Computed values

With SevenNet-l3i5 (machine-learned potential), we obtain for CsAg2Cl3 [Cmcm] a heat of formation of -1.01 eV/atom.